Calculated properties

| Crystal | System | Theory | Remark | Result |
|---|---|---|---|---|
| Ge0.36As0.08Sb0.16Te0.4 glass | - | r2SCAN+D3 | a learned potential made the glass | formation energy per atom 0.064 eV/atom |
| amorphous Si3N4 | S on N's site, mean over sites | HSE06 | this method missed its lab check in oxides; a learned potential made the glass; only 2 of 6 sites gave a value | vertical charge transition level above the VBM, charge +2 to +1 1.33 eV; vertical trap depth below the conduction band edge for q = +2 → +1 2.83 eV; vertical charge transition level above the VBM, charge -1 to 0 1.55 eV; vertical trap depth below the conduction band edge for q = -1 → 0 2.46 eV |
| Ta0.56Nb0.3Ge0.14O2.43 glass | - | r2SCAN+rVV10 | a learned potential made the glass | c_v (harmonic, 500 K) 0.420 kJ/(kg K); c_v (harmonic, 600 K) 0.436 kJ/(kg K) |
| Ge0.22Sb0.48Te0.3 glass | - | r2SCAN with HSE06's shift | a learned potential made the glass | refractive index at 1550 nm 5.526 |